Calculated properties

band alignment (HSE06, as a correction to r2SCAN+rVV10) run on Sr2BiTaO6 (P21/c), (100) surface, against: Si (remark: about 0.6 eV less on a face of like energy) finished: hole barrier height from Si (HSE06, most stable facet) = -0.64 eV, minimum band offset relative to silicon (HSE06) = -0.64 eV
band alignment (HSE06, as a correction to r2SCAN+U+rVV10) run on MgNi₄O₈ (0001) (R3̄m, rhombohedral) (remark: about 1.9 eV more on a face of like energy; a learned potential puts a cut that couldn't be used 0.11 J/m² lower) finished: hole barrier height from Si (HSE06, most stable facet) = -0.23 eV
band alignment (HSE06, as a correction to r2SCAN+rVV10) run on Rb3K(TeO3)2 (P-3), (0001) surface, against: Si (remark: about 0.4 eV more on a face of like energy) finished: hole barrier height from Si (HSE06, most stable facet) = -0.75 eV, minimum band offset relative to silicon (HSE06) = -0.75 eV
band alignment (HSE06, as a correction to r2SCAN+rVV10) run on KTbCl4 (P4/nbm), (211) surface, against: Si (remark: about 0.4 eV less on a face of like energy; 4f levels left out) finished: hole barrier height from Si (HSE06, most stable facet) = 2.56 eV